Simulation summary

r2SCAN gives CuZn2AlSe4 (I-42m) an energy cost of the most favourable interchange of two atoms of different species of 0.28 eV. r2SCAN gives Gd3Pd6Ga2 (Im-3m) (remark: another defect is cheaper) an energy cost of the most favourable interchange of two atoms of different species of 1.01 eV. r2SCAN gives Ba2AgInO4 (P4/mmm) an energy cost of the most favourable interchange of two atoms of different species of 3.13 eV. r2SCAN predicts that SnSi23 (Pm-3n) has an energy cost of the most favourable interchange of two atoms of different species of 1.32 eV.